First-principles data

| Formula | System | Theory | Mean d_Nb-N to the surface prior to the kick [Å] | net Bader charge of the kicked niobium atom prior to recoil [e] | Average Bader charge on the bonded N neighbours prior to recoil [e] |
|---|---|---|---|---|---|
| bare NbN(100) surface | recoil ejection of Nb from the surface, Nb bonded to 5 N atoms of the slab and 0.35 Å lower than the highest atom, initial velocity along the outward normal, 0.78 nm² supercell, T = 0 K | r²SCAN | 2.21 | 1.71 | -1.67 |